PBEsol predicts that the (001) surface of CaAg4P2 [P42/mnm] (6.1 Å film) has a density of electronic states g(E) within roughly 0.2 eV on either side of the Fermi level of 0.200 states/eV per atom.

HSE06 gives the (001) surface of Zr4Ag [I4/mmm] (10.6 Å film) a density of electronic states g(E) within roughly 0.2 eV on either side of the Fermi level of 0.829 states/eV per atom.

HSE06 gives As2 Pd7 Zr1 [I4/mmm, No. 139] a density of electronic states g(E) within roughly 0.2 eV on either side of the Fermi level of 0.324 states/eV per atom.

PBEsol predicts that Au3 Bi1 Sn2(010) [P21/m, No. 11] (8.4-Å-thick slab) has a density of electronic states g(E) within roughly 0.2 eV on either side of the Fermi level of 0.434 states/eV per atom.

HSEsol predicts that Al1 Cu1 Ti1(11-20) [P-6m2, No. 187] (10.5-Å-thick slab) has a density of electronic states g(E) within roughly 0.2 eV on either side of the Fermi level of 0.627 states/eV per atom.

PBEsol predicts that Mg2 Pd3 Sn2(11-20) [R3m, No. 160] (11.2-Å-thick slab) (remark: doubtful) has a density of electronic states g(E) within roughly 0.2 eV on either side of the Fermi level of 0.462 states/eV per atom.

PBEsol gives Ir1 Rh1 Sn1 Zn1(110) [F-43m, No. 216] (4.4-Å-thick slab) (remark: doubtful) a density of electronic states g(E) within roughly 0.2 eV on either side of the Fermi level of 0.696 states/eV per atom.

PBEsol gives Cu1 Ir2 Sc3(110) [P4/mmm, No. 123] (4.4-Å-thick slab) (remark: doubtful) a density of electronic states g(E) within roughly 0.2 eV on either side of the Fermi level of 0.665 states/eV per atom.

PBEsol gives the (110) surface of TaWN2 [Cmc21] (12.2 Å film) a density of electronic states g(E) within roughly 0.2 eV on either side of the Fermi level of 0.410 states/eV per atom.

r2SCAN predicts that the (110) surface of FeNi3P2 [C2/c] (13.5 Å film) has a density of electronic states g(E) within roughly 0.2 eV on either side of the Fermi level of 0.413 states/eV per atom.

PBEsol predicts that Co2 Cu4 Ni1 Pt1 [P3m1, No. 156] has a density of electronic states g(E) within roughly 0.2 eV on either side of the Fermi level of 0.914 states/eV per atom, a spin polarization near the Fermi level of -50.48 %, a G_VRH of 77.25 GPa, a VRH Young's modulus of 205.6 GPa, a c11 of 349.6 GPa and a c12 of 167.0 GPa.

PBEsol predicts that a slab model of the (0001) surface of Li2 Ni1 O2 (roughly 10 Å in thickness, outermost Li sites occupied by Na) has a density of electronic states g(E) within roughly 0.2 eV on either side of the Fermi level of 0.475 states/eV per atom, a spin polarization near the Fermi level of 60.49 % and a max. atomic spin moment m_s of 1.360 μ_B.

PBEsol predicts that Ni5 O8(100) [C2/m, No. 12] (9.0-Å-thick slab) (remark: not the ground state) has a density of electronic states g(E) within roughly 0.2 eV on either side of the Fermi level of 0.335 states/eV per atom, a spin polarization near the Fermi level of -56.12 % and a max. atomic spin moment m_s of 1.157 μ_B.

r2SCAN+SOC predicts that Pd2 Ta1(100) [Immm, No. 71] (5.7-Å-thick slab) has a density of electronic states g(E) within roughly 0.2 eV on either side of the Fermi level of 1.067 states/eV per atom.

HSE06 gives the (10-10) surface of La2Zn6Ge3 [P-62m] (13.2 Å film) a density of electronic states g(E) within roughly 0.2 eV on either side of the Fermi level of 0.288 states/eV per atom.

PBEsol gives the (0001) surface of Pd3In [P63/mmc] (15.9 Å film) (remark: doubtful) a density of electronic states g(E) within roughly 0.2 eV on either side of the Fermi level of 0.823 states/eV per atom.